Simulation summary

We ran a collision-limit estimate on r2SCAN-D4//PBE0-D3(BJ) on the gas-phase reaction [Ba(NEt2)2]2 → 2 Ba(NEt2)2 (remark: not checked against measurements) and found that its log10 k∞ (s⁻¹), upper bound, 200 °C is 1.4, its log10 k∞ (s⁻¹), upper bound, 300 °C is 4.9 and its log10 k∞ (s⁻¹), upper bound, 400 °C is 7.4.

We ran a collision-limit estimate on ωB97M-V//PBE0-D3(BJ) on the gas-phase reaction BH2(iPr) → BH2 + iPr (remark: not checked against measurements) and found that its log10 k∞ (s⁻¹), upper bound, 200 °C is -27.0, its log10 k∞ (s⁻¹), upper bound, 300 °C is -19.0 and its log10 k∞ (s⁻¹), upper bound, 400 °C is -13.4.

We ran a collision-limit estimate on PBE0-D3(BJ) on the gas-phase reaction [Zn(NEtMe)2]2 → 2 Zn(NEtMe)2 (remark: not checked against measurements) and found that its log10 k∞ (s⁻¹), upper bound, 200 °C is 3.5, its log10 k∞ (s⁻¹), upper bound, 300 °C is 6.5 and its log10 k∞ (s⁻¹), upper bound, 400 °C is 8.6.

We ran a collision-limit estimate on PBE0-D3(BJ) on the gas-phase reaction Ag(hfac)(CO) → Ag(hfac) + CO (hfac: hexafluoroacetylacetonato) (remark: not checked against measurements) and found that its log10 k∞ (s⁻¹), upper bound, 200 °C is 5.8, its log10 k∞ (s⁻¹), upper bound, 300 °C is 7.9 and its log10 k∞ (s⁻¹), upper bound, 400 °C is 9.3.

We ran a collision-limit estimate on ωB97M-V//PBE0-D3(BJ) on the gas-phase reaction V(NtBu)(NEt2)3 → V(NtBu)(NEt2)2 + NEt2 (remark: not checked against measurements) and found that its log10 k∞ (s⁻¹), upper bound, 200 °C is -7.5, its log10 k∞ (s⁻¹), upper bound, 300 °C is -2.4 and its log10 k∞ (s⁻¹), upper bound, 400 °C is 1.1.

We ran a collision-limit estimate on ωB97M-V//PBE0-D3(BJ) on the gas-phase reaction YCl2(NCO) → YCl2 + NCO (remark: not checked against measurements) and found that its log10 k∞ (s⁻¹), upper bound, 200 °C is -38.9, its log10 k∞ (s⁻¹), upper bound, 300 °C is -28.9 and its log10 k∞ (s⁻¹), upper bound, 400 °C is -21.9.

When the gas-phase reaction W(CO)5(SMe2) → W(CO)4(SMe2) + CO is calculated with a collision-limit estimate on r2SCAN-D4//PBE0-D3(BJ) (remark: not checked against measurements), the log10 k∞ (s⁻¹), upper bound, 200 °C is -2.6, the log10 k∞ (s⁻¹), upper bound, 300 °C is 1.0 and the log10 k∞ (s⁻¹), upper bound, 400 °C is 3.6.

When the gas-phase reaction MoO2 → MoO + O is calculated with a collision-limit estimate on ωB97M(2)//PBE0-D3(BJ) (remark: not checked against measurements), the log10 k∞ (s⁻¹), upper bound, 200 °C is -54.4, the log10 k∞ (s⁻¹), upper bound, 300 °C is -41.9 and the log10 k∞ (s⁻¹), upper bound, 400 °C is -33.2.

When the gas-phase reaction MnI(CO)5 → MnI(CO)4 + CO is calculated with a collision-limit estimate on ωB97M(2)//PBE0-D3(BJ) (remark: not checked against measurements), the log10 k∞ (s⁻¹), upper bound, 200 °C is 2.3, the log10 k∞ (s⁻¹), upper bound, 300 °C is 5.2 and the log10 k∞ (s⁻¹), upper bound, 400 °C is 7.2.

We ran a collision-limit estimate on r2SCAN-D4//PBE0-D3(BJ) on the gas-phase reaction InHCl2 → InHCl + Cl (remark: not checked against measurements) and found that its log10 k∞ (s⁻¹), upper bound, 200 °C is -24.9, its log10 k∞ (s⁻¹), upper bound, 300 °C is -17.6 and its log10 k∞ (s⁻¹), upper bound, 400 °C is -12.5.

When the gas-phase reaction AlCl3(py) → AlCl3 + pyridine (py: pyridine) is calculated with a collision-limit estimate on r2SCAN-D4//PBE0-D3(BJ) (remark: not checked against measurements), the log10 k∞ (s⁻¹), upper bound, 200 °C is -0.9, the log10 k∞ (s⁻¹), upper bound, 300 °C is 2.5 and the log10 k∞ (s⁻¹), upper bound, 400 °C is 4.8.

When the gas-phase reaction InCl3(NHMe2) → InCl3 + HNMe2 is calculated with a collision-limit estimate on r2SCAN-D4//PBE0-D3(BJ) (remark: not checked against measurements), the log10 k∞ (s⁻¹), upper bound, 200 °C is 2.4, the log10 k∞ (s⁻¹), upper bound, 300 °C is 5.2 and the log10 k∞ (s⁻¹), upper bound, 400 °C is 7.1.

We ran a collision-limit estimate on PBE0-D3(BJ) on the gas-phase reaction TaH2 → TaH + H (remark: not checked against measurements; spin-orbit coupling is treated only roughly; a ground state's spin is unsure) and found that its log10 k∞ (s⁻¹), upper bound, 200 °C is -18.9, its log10 k∞ (s⁻¹), upper bound, 300 °C is -13.0 and its log10 k∞ (s⁻¹), upper bound, 400 °C is -8.8.

When the gas-phase reaction Zr(OiPr)4 → Zr(OiPr)3 + OiPr is calculated with a collision-limit estimate on r2SCAN-D4//PBE0-D3(BJ) (remark: not checked against measurements), the log10 k∞ (s⁻¹), upper bound, 200 °C is -29.9, the log10 k∞ (s⁻¹), upper bound, 300 °C is -21.1 and the log10 k∞ (s⁻¹), upper bound, 400 °C is -14.8.

When the gas-phase reaction AuI → Au + I is calculated with a collision-limit estimate on PBE0-D3(BJ) (remark: not checked against measurements), the log10 k∞ (s⁻¹), upper bound, 200 °C is -10.5, the log10 k∞ (s⁻¹), upper bound, 300 °C is -6.2 and the log10 k∞ (s⁻¹), upper bound, 400 °C is -3.1.

We ran a collision-limit estimate on CCSD(T)//PBE0-D3(BJ) on the gas-phase reaction GeCl3(OH) → GeCl3 + OH (remark: not checked against measurements) and found that its log10 k∞ (s⁻¹), upper bound, 200 °C is -28.1, its log10 k∞ (s⁻¹), upper bound, 300 °C is -20.1 and its log10 k∞ (s⁻¹), upper bound, 400 °C is -14.5.

When the gas-phase reaction BMe2(OAc) → BMe2 + OAc is calculated with a collision-limit estimate on ωB97M(2)//PBE0-D3(BJ) (remark: not checked against measurements), the log10 k∞ (s⁻¹), upper bound, 200 °C is -41.5, the log10 k∞ (s⁻¹), upper bound, 300 °C is -30.7 and the log10 k∞ (s⁻¹), upper bound, 400 °C is -23.1.

When the gas-phase reaction TiCl4(thf) → TiCl4 + THF (thf: tetrahydrofuran) is calculated with a collision-limit estimate on ωB97M-V//PBE0-D3(BJ) (remark: not checked against measurements), the log10 k∞ (s⁻¹), upper bound, 200 °C is 12.0 and the log10 k∞ (s⁻¹), upper bound, 300 °C is 13.0.

When the gas-phase reaction PtCl4 → PtCl3 + Cl is calculated with a collision-limit estimate on PBE0-D3(BJ) (remark: not checked against measurements; the functionals disagree widely), the log10 k∞ (s⁻¹), upper bound, 200 °C is -3.8, the log10 k∞ (s⁻¹), upper bound, 300 °C is -0.1 and the log10 k∞ (s⁻¹), upper bound, 400 °C is 2.4.

When the gas-phase reaction HfHCl3 → HfHCl2 + Cl is calculated with a collision-limit estimate on ωB97M-V//PBE0-D3(BJ) (remark: not checked against measurements), the log10 k∞ (s⁻¹), upper bound, 200 °C is -40.3, the log10 k∞ (s⁻¹), upper bound, 300 °C is -30.2 and the log10 k∞ (s⁻¹), upper bound, 400 °C is -23.1.

When the gas-phase reaction InH2(iPr) → InH2 + iPr is calculated with a collision-limit estimate on PBE0-D3(BJ) (remark: not checked against measurements), the log10 k∞ (s⁻¹), upper bound, 200 °C is -5.1, the log10 k∞ (s⁻¹), upper bound, 300 °C is -1.1 and the log10 k∞ (s⁻¹), upper bound, 400 °C is 1.8.

We ran a collision-limit estimate on PBE0-D3(BJ) on the gas-phase reaction SnMe3(NH2) → SnMe2(NH2) + Me (remark: not checked against measurements) and found that its log10 k∞ (s⁻¹), upper bound, 200 °C is -11.9, its log10 k∞ (s⁻¹), upper bound, 300 °C is -6.7 and its log10 k∞ (s⁻¹), upper bound, 400 °C is -3.0.

We ran a collision-limit estimate on ωB97M(2)//PBE0-D3(BJ) on the gas-phase reaction Cd(OtBu)2 → Cd(OtBu) + OtBu (remark: not checked against measurements) and found that its log10 k∞ (s⁻¹), upper bound, 200 °C is -13.2, its log10 k∞ (s⁻¹), upper bound, 300 °C is -7.4 and its log10 k∞ (s⁻¹), upper bound, 400 °C is -3.3.

When the gas-phase reaction AlBr3(PMe3) → AlBr3 + PMe3 is calculated with a collision-limit estimate on CCSD(T)//PBE0-D3(BJ) (remark: not checked against measurements), the log10 k∞ (s⁻¹), upper bound, 200 °C is 1.9, the log10 k∞ (s⁻¹), upper bound, 300 °C is 4.9 and the log10 k∞ (s⁻¹), upper bound, 400 °C is 6.9.